Simulation summary

tetragonal Sr2ZnIn [P4/mmm] / r2SCAN / interband ε2 (0.5 eV) 58 / interband ε2 (0.75 eV) 45 / interband ε2 (1 eV) 19 / interband ε2 (1.25 eV) 14 / interband ε2 (1.5 eV) 14 / interband ε2 (2 eV) 13
orthorhombic Sc6MgNi5 [Cmmm] / r2SCAN / interband ε2 (3 eV) 13 / interband ε2 (5 eV) 7.6
hexagonal Ba2Sr3Al5Ge [P-6m2] / r2SCAN / interband ε2 (3 eV) 14 / interband ε2 (5 eV) 4.2
ScPdAu [I4mm] / r2SCAN / interband ε2 (0.5 eV) 19 / interband ε2 (0.75 eV) 29 / interband ε2 (1 eV) 29 / interband ε2 (1.25 eV) 25 / interband ε2 (1.5 eV) 12 / interband ε2 (2 eV) 5.3